OSrTeZn (#186) was studied in hybrid DFT (HSE06), where its atomic volume equals 23.6 Å³ per atom.
Within DFT (r2SCAN), BLiMgN2 (#160) is found to have a net magnetization of 0.00 μB per atom.
BCrO3 (#62) was studied in r2SCAN+U, where its largest site-resolved magnetic moment equals 2.44 μ_B, its J_s equals 0.00 T and its lowest energy among non-FM spin configurations, referenced to FM equals -1.1 meV per magnetic atom.
Cu2FeRuS4 (#121) was studied in DFT (r2SCAN), where its ρ equals 4.81 g cm⁻³, its decomposition energy ΔE_d (compound minus competing phases) equals 179 meV/atom, its cohesive energy (E_coh) equals 4.18 eV/atom and its DOS at the Fermi level equals 0.40 per eV per atom.